MgZnPt3Si (R3m); PBEsol; mass per unit volume: 12.52 g/cm^3; average distance from each atom to its closest neighbor: 2.531 Å; average distance d_avg from Mg to the 16 nearest atoms: 3.034 Å; average distance d_avg from Zn to the 16 nearest atoms: 3.033 Å
BaTa2Se3S3 (Cm); PET-MAD-S 1.6 (machine-learned potential); volume per atom: 28.2 A^3/atom
La2FePdO6 (R-3), neutral lanthanum vacancy, 30-site supercell; r²SCAN (remark: not the ground state); mean outward relaxation of the nearest neighbours around the defect: 0.172 Å; largest host-atom relaxation distance: 0.300 Å
Hf3Pt4Si4 (C2/m); LDA; DOS near EF (about ±0.4 eV): 0.322 states/eV per atom
Ba5TaN4F2 (Amm2), neutral barium vacancy (4-fold site), 36-site supercell; r²SCAN; DOS near EF (about ±0.4 eV): 0.130 states/eV per atom
NbWSnS6, ultrathin sheet; HSE06; DOS near EF (about ±0.4 eV): 0.224 states/eV per atom
Co3Pd5Ni2 (P3m1); PBEsol; heat of formation: 0.09 eV atom⁻¹
Fe5Si3 (P63/mcm), lithium substitutional on iron (8-fold site), with 3.33% lithium; HSE06; DOS near EF (about ±0.4 eV): 0.251 states/eV per atom; electron spin polarization in an energy window around EF: -24.65 %; cell spin magnetic moment: 61.91 Bohr magnetons; highest spin magnetic moment among all atomic sites: 2.641 Bohr magnetons
EuCd11 (I41/amd), neutral Cd interstitial, 24-atom cell, Cd-rich; PBEsol; defect formation energy: 1.50 eV
Au2Pd3Sn2 (C2/m); PET-OMAD-S (machine-learned potential) (remark: without LO-TO splitting); highest phonon wavenumber at q = 0 (without LO–TO splitting): 183 cm^-1
Ta3Nb2CrC6 (P3m1), Ni substituting for Cr, 1 in 4; HSE06 (remark: doubtful: the cell isn't fully relaxed); DOS near EF (about ±0.4 eV): 0.226 states/eV per atom; electron spin polarization in an energy window around EF: -8.21 %; cell spin magnetic moment: 9.235 Bohr magnetons; highest spin magnetic moment among all atomic sites: 2.472 Bohr magnetons
GeSi11 (P31m), neutral Ge-on-Si antisite (site 4 of 5), 36-atom cell; HSE06; computed maximum gap around the Fermi energy: 0.957 eV; computed HOMO-LUMO gap: 0.957 eV
MgTi2Sn (P4/mmm), Pb substituting for Mg, 25% Pb; r²SCAN; DOS near EF (about ±0.4 eV): 0.809 states/eV per atom
Cu3Zn (Pm-3m), (111) surface, 4.2 Å film; LDA (VWN); computed electronic band gap: 0.00 eV
Ag2H2F5 (Immm); SevenNet-0 (machine-learned potential); volume per atom: 13.6 A^3/atom
(11-20)-oriented ordered Sc0.5In0.5N surface (P3m1), 8.9 Å slab; r²SCAN; ionization potential (IP): 4.56 eV